SevenNet-0 (machine-learned potential) run on Ir3Co4Rh in P4mm finished: volume per atom = 13 A^3/atom
GGA-PBEsol run on Al4 Cu3 La2 Mg1 in P-4m2, tetragonal finished: volume per atom = 19 A^3/atom
r²SCAN+rVV10 run on C24H10F24N10Ir2 in P-1, triclinic (remark: doubtful) finished: m_e* = 4.67 m₀
revPBE0 run on Ag1 Cu1 P2 Rb4 in Cm, monoclinic (remark: doubtful: it includes the strain energy of another functional's geometry) finished: relative energy taking the C2/m atomic ordering with 100% unlike-species pairs as zero = 1.114 meV atom⁻¹
HSE06 run on As2 Pd1 Sr1 Zn1 in I-4m2, tetragonal finished: calculated bandgap energy = 0.0 eV
PET-OMAD-S+D3(BJ) (machine-learned potential) run on Ag1 H4 N1 O4 W1 in I-4, tetragonal (remark: without LO-TO splitting) finished: highest optical phonon frequency at Γ = 3180 cm-1
BEEF-vdW run on LaMnGe in P4/nmm, +2% uniaxial strain along [001] finished: volume per atom = 22 A^3/atom
LDA (VWN) run on TaCoSi in F-43m finished: calculated bandgap energy = 1.2 eV
HSE06 run on As2 Fe3 O8 in P-1, triclinic, -1% (001) biaxial strain finished: largest local magnetic moment (spin contribution) = 3.540 μ_B, ΔE vs. the undeformed cell = 1.405 meV atom⁻¹, mean in-plane stress σ_∥ (positive = tensile) = -1.639 GPa
HSE06 run on Sr2Ca2Sb2S in I4/mmm finished: calculated bandgap energy = 1.4 eV
MACE-MPA-0 (machine-learned potential) run on C2 Co1 La2 in I4/mmm, tetragonal finished: ΔH_f = -0.1 eV per atom
SevenNet-0 (machine-learned potential) run on NbSn2 in Fddd finished: bulk modulus K = 86 GPa
CHGNet 0.3.0 (machine-learned potential) run on K1 O2 Sm1 in R-3m, rhombohedral, +2.25% [11-20] uniaxial strain finished: ΔE vs. the undeformed cell = 3.690 meV atom⁻¹, longitudinal stress in uniaxial tension (+) or compression (−) = 2.894 GPa
r²SCAN run on NiAs-type NbS in P63/mmc, +1.5% uniaxial strain along [1-100] finished: mean transverse strain ε_trans = -0.471 %
LDA+SOC run on Al1 B2 N1 Sb2 in P3m1, trigonal (remark: doubtful: it includes the strain energy of another functional's geometry) finished: ΔH_f = 0.0 eV per atom
vdW-DF-C09 run on Fe1 Ir1 Ni1 Ta1 in Pmmm, orthorhombic finished: density of states within about 0.2 eV of the Fermi energy = 0.591 states/eV per atom, mean Fermi speed = 3.416 10⁵ m/s, spin polarization around the Fermi energy = -47.95 %, largest local magnetic moment (spin contribution) = 1.693 μ_B